Calculated properties

Q: What does DFT-r2SCAN give for tetragonal CuAl₂ (copper dialuminide) (I4/mcm) (C16 phase, pure shear stress on the (110) plane in the [001] direction) (remark: not checked against measurements; approximate; only a few wavevectors were tested)?
A: The true stress at the first instability (by a soft phonon) is 7.74 GPa and the engineering shear strain at the first instability is 23.2 %.